Compound & Functional & Shortest adsorbate-to-substrate B–Cu bond distance [angstrom] & r(B–I) within the adsorbate [angstrom] \\
\hline
BI adsorbed on Cu(111) & rev-vdW-DF2 & 2.02 & 2.11 \\